First-principles data

We ran PET-OMAD-S+D3(BJ) (machine-learned potential) on Bi4Te3S3 (space group Pmn21) (+1.5% shear deformation between [010] and [100]) (remark: doubtful: it relaxed to a cell whose proportions differ from the given one's by over 8%; without LO-TO splitting) and found that its top optical phonon is 255 cm-1. We ran r²SCAN on InGaAl4P2As4 (space group Cm) (+3% biaxial strain parallel to (100), zero out-of-plane strain) (remark: without LO-TO splitting) and found that its top optical phonon is 394 cm-1. We ran rVV10 on calcium thioaluminate (CaAl2S4) (space group R-3m) (remark: without LO-TO splitting) and found that its top optical phonon is 567 cm-1. When V3Cr5 (space group P4/mmm) is calculated with HSE06 (remark: without LO-TO splitting), the top optical phonon is 385 cm-1. We ran GGA-PBEsol on bismuth stannate (Bi2Sn2O7) (space group C2/m) (remark: without LO-TO splitting) and found that its top optical phonon is 812 cm-1. We ran N12 on magnesium hexafluorosilicate (MgSiF6) (space group Fm-3m) (remark: without LO-TO splitting) and found that its top optical phonon is 738 cm-1. We ran GGA-PBEsol on Nb3Pd2 (space group I4/mmm) (+1.5% biaxial strain in the (001) plane) (remark: without LO-TO splitting) and found that its top optical phonon is 237 cm-1. We ran HSE06 on La2Ni2SiAs (space group P-6m2) (remark: without LO-TO splitting) and found that its top optical phonon is 285 cm-1.